atomic H adsorbed on Ru(0001) precovered with 1.9 PhEt per nm², 1.59 nm² cell, PhEt: ethylbenzene
functional: optB88-vdW//rev-vdW-DF2
remark: the same calculation in rev-vdW-DF2 missed its lab check on clean surfaces; the clean surface's cell may differ in width
adsorption energy difference from the bare surface (positive if weaker): 0.03 eV

Al(CH3)2Cl(ads) on θ-CuAl2(001) (Al-term., 10.9 N/nm² preadsorbed), slab area 1.46 × 10⁻¹⁴ cm² per cell
functional: r2SCAN+rVV10//rev-vdW-DF2
remark: the same calculation in rev-vdW-DF2 missed its lab check on clean surfaces; the surface itself rearranges; may include a further rebuilding of the surface; it binds differently on the clean surface
adsorption energy difference from the bare surface (positive if weaker): -1.03 eV

hydrogen adatom on hydrogen-precovered rhodium (111) (12.7 × 10¹⁴ preadsorbed atoms/cm²), slab area 1.57 × 10⁻¹⁴ cm² per cell
functional: rev-vdW-DF2
remark: this method missed its lab check on clean surfaces; the clean surface's cell may differ in width
adsorption energy difference from the bare surface (positive if weaker): 0.06 eV

CH2C(CH2)N adsorbed on the Si-precovered (13.0 nm⁻²), Ni/Si-terminated (111) surface of NiSi, slab area 1.16 × 10⁻¹⁴ cm² per cell
functional: r2SCAN+rVV10//rev-vdW-DF2
remark: the same calculation in rev-vdW-DF2 missed its lab check on clean surfaces; the surface itself rearranges
adsorption energy difference from the bare surface (positive if weaker): 0.66 eV

Ni(cyclo[CCHCHCHCH])(CH2CHCH2) adsorbed on Al/Ni-terminated NiAl(110) precovered with 0.6 Ni(Cp) per nm², 1.64 nm² cell
functional: r2SCAN+rVV10//rev-vdW-DF2
remark: the same calculation in rev-vdW-DF2 missed its lab check on clean surfaces; the clean surface's cell may differ in width
adsorption energy difference from the bare surface (positive if weaker): -0.02 eV

MoO2Br2 adsorbed on Mo(110) precovered with 3.6 C2H5 per nm², 1.12 nm² cell
functional: optB88-vdW//rev-vdW-DF2
remark: the same calculation in rev-vdW-DF2 missed its lab check on clean surfaces; the layer rearranges into a higher form than its reference, and a lower one may exist; it may split as it lands
adsorption energy difference from the bare surface (positive if weaker): 0.67 eV

CH3CH2I adsorbed on Ir(111) precovered with 1.9 hfac per nm², 1.61 nm² cell, hfac: hexafluoroacetylacetonate
functional: r2SCAN+rVV10//rev-vdW-DF2
remark: the same calculation in rev-vdW-DF2 missed its lab check on clean surfaces; the clean surface's cell may differ in width
adsorption energy difference from the bare surface (positive if weaker): -0.18 eV